First-principles data

With HSE06 (relaxed in HSE06) + transition-state theory with r2SCAN prefactors, we obtain for H interstitial in amorphous In-Ga-O (In:Ga = 2:1) (mean over samples) (remark: a learned potential made the glass; the activation energy is too high, to judge by measurements) a log10 of the defect diffusion coefficient in cm²/s for charge state +1 at 100 °C of -18.8, a log10 of the defect diffusion coefficient in cm²/s for charge state +1 at 200 °C of -15.1, a log10 of the defect diffusion coefficient in cm²/s for charge state +1 at 300 °C of -12.7 and a log10 of the defect diffusion coefficient in cm²/s for charge state +1 at 400 °C of -11.0.
Calculations on V_O defect in amorphous In-Zn oxide, In/Zn = 1/5 (150-atom sample no. 1) with DD-PBE0 + transition-state theory with r2SCAN prefactors (remark: a learned potential made the glass; not checked against measurements; corrected for the glass's own relaxation) yield a log10 of the defect diffusion coefficient in cm²/s for charge state +2 at 100 °C of -16.3, a log10 of the defect diffusion coefficient in cm²/s for charge state +2 at 200 °C of -13.1, a log10 of the defect diffusion coefficient in cm²/s for charge state +2 at 300 °C of -10.9 and a log10 of the defect diffusion coefficient in cm²/s for charge state +2 at 400 °C of -9.3.
Calculations on interstitial H in a non-crystalline In-Ga-Zn mixed oxide (In:Ga:Zn = 1:1:2 by moles of metal) (162-atom sample no. 6) with r2SCAN + transition-state theory (remark: a learned potential made the glass; the activation energy is too high, to judge by measurements) yield a log10 of the defect diffusion coefficient in cm²/s for charge state +1 at 100 °C of -17.8, a log10 of the defect diffusion coefficient in cm²/s for charge state +1 at 200 °C of -14.5, a log10 of the defect diffusion coefficient in cm²/s for charge state +1 at 300 °C of -12.3 and a log10 of the defect diffusion coefficient in cm²/s for charge state +1 at 400 °C of -10.7.
Calculations on an O vacancy in amorphous In-Ga-Zn oxide (In:Ga:Zn = 3:2:1) (174-atom sample no. 1) with HSE06 (relaxed in HSE06) + transition-state theory with r2SCAN prefactors (remark: a learned potential made the glass; not checked against measurements) yield a log10 D_eff [cm²/s] (T = 100 °C, E_F = CBM, trapping at q = 0) of -20.5, a log10 D_eff [cm²/s] (T = 200 °C, E_F = CBM, trapping at q = 0) of -16.2, a log10 D_eff [cm²/s] (T = 300 °C, E_F = CBM, trapping at q = 0) of -13.4 and a log10 D_eff [cm²/s] (T = 400 °C, E_F = CBM, trapping at q = 0) of -11.5.
Calculations on oxygen vacancy in amorphous indium–gallium–zinc oxide (In:Ga:Zn atomic ratio 2:1:2) (161-atom sample no. 7) with HISS + transition-state theory with r2SCAN prefactors (remark: a learned potential made the glass; not checked against measurements; the highest saddle's energy is only estimated) yield a log10 D_eff [cm²/s] (T = 100 °C, E_F = CBM, trapping at q = 0) of -24.4, a log10 D_eff [cm²/s] (T = 200 °C, E_F = CBM, trapping at q = 0) of -19.2, a log10 D_eff [cm²/s] (T = 300 °C, E_F = CBM, trapping at q = 0) of -15.8 and a log10 D_eff [cm²/s] (T = 400 °C, E_F = CBM, trapping at q = 0) of -13.4.
With HSE06 + transition-state theory with r2SCAN prefactors, we obtain for interstitial H in amorphous Ga-Zn oxide (Ga:Zn = 1:5) (150-atom sample no. 7) (remark: a learned potential made the glass; the activation energy is too high, to judge by measurements) a log10 D_eff [cm²/s] (T = 300 °C, E_F = CBM, trapping at q = -1) of -12.9 and a log10 D_eff [cm²/s] (T = 400 °C, E_F = CBM, trapping at q = -1) of -11.1.
With HSE06 + transition-state theory with r2SCAN prefactors, we obtain for oxygen vacancy in amorphous indium–gallium–zinc oxide (In:Ga:Zn atomic ratio 1:3:2) (168-atom sample no. 5) (remark: a learned potential made the glass; not checked against measurements) a log10 D_eff [cm²/s] (T = 100 °C, E_F = CBM, trapping at q = 0) of -27.1, a log10 D_eff [cm²/s] (T = 200 °C, E_F = CBM, trapping at q = 0) of -21.4, a log10 D_eff [cm²/s] (T = 300 °C, E_F = CBM, trapping at q = 0) of -17.7 and a log10 D_eff [cm²/s] (T = 400 °C, E_F = CBM, trapping at q = 0) of -15.1.
With HISS + transition-state theory with r2SCAN prefactors, we obtain for oxygen vacancy in amorphous indium–gallium–zinc oxide (In:Ga:Zn atomic ratio 4:1:1) (174-atom sample no. 6) (remark: a learned potential made the glass; not checked against measurements) a log10 D_eff [cm²/s] (T = 200 °C, E_F = CBM, trapping at q = 0) of -16.2, a log10 D_eff [cm²/s] (T = 300 °C, E_F = CBM, trapping at q = 0) of -13.4 and a log10 D_eff [cm²/s] (T = 400 °C, E_F = CBM, trapping at q = 0) of -11.5.
Calculations on V_O defect in amorphous In-Zn oxide, In/Zn = 1/3 (153-atom sample no. 7) with HSE06 (relaxed in HSE06) + transition-state theory with r2SCAN prefactors (remark: a learned potential made the glass; not checked against measurements; corrected for the glass's own relaxation) yield a log10 of the defect diffusion coefficient in cm²/s for charge state +2 at 100 °C of -18.3, a log10 of the defect diffusion coefficient in cm²/s for charge state +2 at 200 °C of -14.8, a log10 of the defect diffusion coefficient in cm²/s for charge state +2 at 300 °C of -12.6 and a log10 of the defect diffusion coefficient in cm²/s for charge state +2 at 400 °C of -11.1.
With HISS + transition-state theory with r2SCAN prefactors, we obtain for oxygen vacancy (V_O) in amorphous InGaZnO4 quenched at 3 K/ps (168-atom sample no. 2) (remark: a learned potential made the glass; not checked against measurements; corrected for the glass's own relaxation) a log10 of the defect diffusion coefficient in cm²/s for charge state +2 at 100 °C of -24.4, a log10 of the defect diffusion coefficient in cm²/s for charge state +2 at 200 °C of -19.0, a log10 of the defect diffusion coefficient in cm²/s for charge state +2 at 300 °C of -15.5 and a log10 of the defect diffusion coefficient in cm²/s for charge state +2 at 400 °C of -13.1.
With HSE06 (relaxed in HSE06) + transition-state theory with r2SCAN prefactors, we obtain for V_O defect in amorphous In-Ga oxide, In/Ga = 1/1 (180-atom sample no. 3) (remark: a learned potential made the glass; not checked against measurements; corrected for the glass's own relaxation) a log10 of the defect diffusion coefficient in cm²/s for charge state +2 at 100 °C of -24.5, a log10 of the defect diffusion coefficient in cm²/s for charge state +2 at 200 °C of -19.7, a log10 of the defect diffusion coefficient in cm²/s for charge state +2 at 300 °C of -16.5 and a log10 of the defect diffusion coefficient in cm²/s for charge state +2 at 400 °C of -14.3.
Calculations on V_O defect in amorphous In-Ga oxide, In/Ga = 3/1 (mean over samples) with HISS + transition-state theory with r2SCAN prefactors (remark: a learned potential made the glass; not checked against measurements) yield a log10 D_eff [cm²/s] (T = 100 °C, E_F = CBM, trapping at q = 0) of -22.8, a log10 D_eff [cm²/s] (T = 200 °C, E_F = CBM, trapping at q = 0) of -18.2, a log10 D_eff [cm²/s] (T = 300 °C, E_F = CBM, trapping at q = 0) of -15.2 and a log10 D_eff [cm²/s] (T = 400 °C, E_F = CBM, trapping at q = 0) of -13.1.
Calculations on H interstitial in amorphous In-Zn-O (In:Zn = 1:1) (162-atom sample no. 2) with DD-PBE0 + transition-state theory with r2SCAN prefactors (remark: a learned potential made the glass; the activation energy is too high, to judge by measurements) yield a log10 of the defect diffusion coefficient in cm²/s for charge state +1 at 100 °C of -17.2, a log10 of the defect diffusion coefficient in cm²/s for charge state +1 at 200 °C of -14.0, a log10 of the defect diffusion coefficient in cm²/s for charge state +1 at 300 °C of -11.9 and a log10 of the defect diffusion coefficient in cm²/s for charge state +1 at 400 °C of -10.5.
With r2SCAN + transition-state theory, we obtain for oxygen vacancy in amorphous indium–gallium–zinc oxide (In:Ga:Zn atomic ratio 5:1:3) (168-atom sample no. 5) (remark: a learned potential made the glass; not checked against measurements) a log10 of the defect diffusion coefficient in cm²/s for charge state +2 at 100 °C of -20.2, a log10 of the defect diffusion coefficient in cm²/s for charge state +2 at 200 °C of -16.2, a log10 of the defect diffusion coefficient in cm²/s for charge state +2 at 300 °C of -13.6 and a log10 of the defect diffusion coefficient in cm²/s for charge state +2 at 400 °C of -11.8.
Calculations on oxygen vacancy in amorphous indium–gallium–zinc oxide (In:Ga:Zn atomic ratio 3:1:2) (168-atom sample no. 3) with HSE06 + transition-state theory with r2SCAN prefactors (remark: a learned potential made the glass; not checked against measurements; corrected for the glass's own relaxation) yield a log10 D_eff [cm²/s] (T = 100 °C, E_F = CBM, trapping at q = 0) of -20.4, a log10 D_eff [cm²/s] (T = 200 °C, E_F = CBM, trapping at q = 0) of -16.3 and a log10 D_eff [cm²/s] (T = 400 °C, E_F = CBM, trapping at q = 0) of -11.8.
With HSE06 + transition-state theory with r2SCAN prefactors, we obtain for interstitial H in amorphous In-Ga-Zn oxide (In:Ga:Zn = 1:4:1) (174-atom sample no. 3) (remark: a learned potential made the glass; the activation energy is too high, to judge by measurements) a log10 D_eff [cm²/s] (T = 100 °C, E_F = CBM, trapping at q = -1) of -19.5, a log10 D_eff [cm²/s] (T = 200 °C, E_F = CBM, trapping at q = -1) of -15.7, a log10 D_eff [cm²/s] (T = 300 °C, E_F = CBM, trapping at q = -1) of -13.3 and a log10 D_eff [cm²/s] (T = 400 °C, E_F = CBM, trapping at q = -1) of -11.6.
Calculations on interstitial H in amorphous In-Ga-Zn oxide (In:Ga:Zn = 2:3:1) (mean over samples) with r2SCAN + transition-state theory (remark: a learned potential made the glass; the activation energy is too high, to judge by measurements) yield a log10 D_eff [cm²/s] (T = 100 °C, E_F = CBM, trapping at q = -1) of -19.4, a log10 D_eff [cm²/s] (T = 200 °C, E_F = CBM, trapping at q = -1) of -15.6, a log10 D_eff [cm²/s] (T = 300 °C, E_F = CBM, trapping at q = -1) of -13.2 and a log10 D_eff [cm²/s] (T = 400 °C, E_F = CBM, trapping at q = -1) of -11.5.
Calculations on V_O defect in amorphous In-Zn oxide, In/Zn = 1/2 (156-atom sample no. 6) with HSE06 (relaxed in HSE06) + transition-state theory with r2SCAN prefactors (remark: a learned potential made the glass; not checked against measurements; the highest saddle's energy is only estimated) yield a log10 D_eff [cm²/s] (T = 400 °C, E_F = CBM, trapping at q = 0) of -10.2.
Calculations on interstitial H in amorphous In-Ga oxide (In:Ga = 1:5) (180-atom sample no. 1) with r2SCAN + transition-state theory (remark: a learned potential made the glass; the activation energy is too high, to judge by measurements) yield a log10 of the defect diffusion coefficient in cm²/s for charge state +1 at 100 °C of -20.3, a log10 of the defect diffusion coefficient in cm²/s for charge state +1 at 200 °C of -16.3, a log10 of the defect diffusion coefficient in cm²/s for charge state +1 at 300 °C of -13.7 and a log10 of the defect diffusion coefficient in cm²/s for charge state +1 at 400 °C of -11.9.
Calculations on oxygen vacancy in amorphous indium–gallium–zinc oxide (In:Ga:Zn atomic ratio 1:2:1) (mean over samples) with r2SCAN + transition-state theory (remark: a learned potential made the glass; not checked against measurements) yield a log10 D_eff [cm²/s] (T = 100 °C, E_F = CBM, trapping at q = 0) of -22.2, a log10 D_eff [cm²/s] (T = 200 °C, E_F = CBM, trapping at q = 0) of -17.8, a log10 D_eff [cm²/s] (T = 300 °C, E_F = CBM, trapping at q = 0) of -14.9 and a log10 D_eff [cm²/s] (T = 400 °C, E_F = CBM, trapping at q = 0) of -13.0.
With r2SCAN + transition-state theory, we obtain for H interstitial in amorphous Ga-Zn-O (Ga:Zn = 5:1) (174-atom sample no. 6) (remark: a learned potential made the glass; the activation energy is too high, to judge by measurements) a log10 of the defect diffusion coefficient in cm²/s for charge state +1 at 100 °C of -23.8, a log10 of the defect diffusion coefficient in cm²/s for charge state +1 at 200 °C of -18.9, a log10 of the defect diffusion coefficient in cm²/s for charge state +1 at 300 °C of -15.6 and a log10 of the defect diffusion coefficient in cm²/s for charge state +1 at 400 °C of -13.3.
Calculations on interstitial H in a non-crystalline In-Ga-Zn mixed oxide (In:Ga:Zn = 3:1:1 by moles of metal) (mean over samples) with r2SCAN + transition-state theory (remark: a learned potential made the glass; the activation energy is too high, to judge by measurements) yield a log10 D_eff [cm²/s] (T = 100 °C, E_F = CBM, trapping at q = -1) of -18.7, a log10 D_eff [cm²/s] (T = 200 °C, E_F = CBM, trapping at q = -1) of -15.0, a log10 D_eff [cm²/s] (T = 300 °C, E_F = CBM, trapping at q = -1) of -12.6 and a log10 D_eff [cm²/s] (T = 400 °C, E_F = CBM, trapping at q = -1) of -11.0.
With HSE06 (relaxed in HSE06) + transition-state theory with r2SCAN prefactors, we obtain for interstitial H in amorphous In-Ga-Zn oxide (In:Ga:Zn = 2:1:3) (162-atom sample no. 2) (remark: a learned potential made the glass; the activation energy is too high, to judge by measurements) a log10 of the defect diffusion coefficient in cm²/s for charge state +1 at 100 °C of -16.5, a log10 of the defect diffusion coefficient in cm²/s for charge state +1 at 200 °C of -13.2, a log10 of the defect diffusion coefficient in cm²/s for charge state +1 at 300 °C of -11.1 and a log10 of the defect diffusion coefficient in cm²/s for charge state +1 at 400 °C of -9.7.
With r2SCAN + transition-state theory, we obtain for oxygen vacancy in amorphous indium–gallium–zinc oxide (In:Ga:Zn atomic ratio 1:3:6) (mean over samples) (remark: a learned potential made the glass; not checked against measurements) a log10 of the defect diffusion coefficient in cm²/s for charge state +2 at 100 °C of -21.1, a log10 of the defect diffusion coefficient in cm²/s for charge state +2 at 200 °C of -17.0, a log10 of the defect diffusion coefficient in cm²/s for charge state +2 at 300 °C of -14.3 and a log10 of the defect diffusion coefficient in cm²/s for charge state +2 at 400 °C of -12.4.